DFT results

| formula | symmetry | theory | τ_e at 2 eV (G₀W₀) [fs] | G₀W₀ IMFP for 2 eV electrons [nm] | G₀W₀ IMFP for 5 eV electrons [nm] | τ_h at 2 eV (G₀W₀) [fs] | inelastic mean free path (IMFP) of 2 eV holes from G₀W₀ [nm] |
|---|---|---|---|---|---|---|---|
| Zr2Ni2In | P4/mbm, #127 | G₀W₀@r2SCAN | 7.8 | 1.9 | 0.6 | 6.1 | 0.6 |